Simulation summary

| crystal | system | method | remark | ΔE_B(Ga 1s, initial state) with respect to the pristine-film Ga average [eV] | ΔE_B(Ga 1s, initial state) with respect to the same site in the defect-free cell [eV] |
|---|---|---|---|---|---|
| a-GaZnO (Ga:Zn = 5:1) | Ga atom (bonded to 4 O; 3.10 Å from the defect) at interstitial H (charge -1; as H on metal; nearest metals Ga at 1.7 Å, Zn at 1.7 Å, Ga at 3.0 Å, Ga at 3.1 Å and Ga at 3.2 Å) | r2SCAN | not checked against measurements; a learned potential made the glass; usually not the lowest form at this charge; includes a lasting rearrangement of the glass; without the cell's charged background, about 0.2 eV higher per unit of positive charge; with the core hole its sign may differ | -0.67 | -0.10 |